{"formula": "interstitially incorporated Bi in amorphous Si3N4", "case": "charge +1, mean over cells", "xc": "PBEsol on r2SCAN geometries", "remark": "not checked against measurements; a learned potential made the glass; the guest binds to a flaw of the glass in some cells; a lower path may be missing", "activation barrier for moving 10 Å from the ground-state site [eV]": 5.21}
{"formula": "0°-aligned H-MoTe2 homobilayer with the top layer's anions over the bottom layer's cations (AbA BcB)", "case": "at -1% biaxial strain, sites lettered from the bottom, anions in capitals", "xc": "DFT-LDA", "remark": "not checked against measurements", "vertical distance between the nearest atomic planes of adjacent layers [angstrom]": 3.359, "potential step (top vacuum minus bottom vacuum) [mV]": -62.6, "interlayer shear mode frequency in the rigid-layer approximation [cm-1]": 17.7, "interlayer breathing mode frequency in the rigid-layer approximation [cm-1]": 24.9, "VB1–VB2 splitting at K [meV]": 76, "avg. ESP at upper-layer atoms minus avg. ESP at lower-layer atoms [mV]": -57.6}